Calculated properties

[r²SCAN+rVV10] wurtzite-stannite Ag2HgSnSe4: formation energy = -0.3 eV per atom
[the study of a defect in DD-RSH-CAM (with r²SCAN+rVV10's lattice and size correction)] Ca1 P2 Sn2 (P63/mmc, No. 194), magnesium at an interstitial site: defect's donor level by DD-RSH-CAM, below the conduction-band bottom = 0.70 eV, defect's acceptor level by DD-RSH-CAM, above the valence-band top = 0.35 eV, defect's deepest level by DD-RSH-CAM, from the nearer band edge = 0.35 eV
[DFT (r2SCAN)] Al1 Pd8(411) slab (I4/mmm, No. 139): work function = 4.9 eV
[DFT (r2SCAN)] sudburyite (PdSb) (P63/mmc), neutral Sb vacancy, Sb-rich: formation energy = 1.5 eV
[r²SCAN+rVV10] ordered Mg0.5Cd0.5Te (P-4m2, No. 115), silver at an interstitial site (remark: may include the filling of a band): binding energy of one added Ag atom = -1.88 eV
[DFT (r2SCAN)] Mg1 Ti3(100) slab (Pm-3m, No. 221): surface energy = 1.5 J/m²
[DFT (r2SCAN)] Ag1 B1 S2 (I-42d, No. 122): formation energy = -0.3 eV per atom
[DFT (r2SCAN)] Ge1 Nb1 Ni1 (Pnma, No. 62), helium at an interstitial site: binding energy of one added He atom = -3.93 eV, volume that one added He atom takes up = 7.3 Å³, change of the cell's net moment with one He atom added = 0.00 μB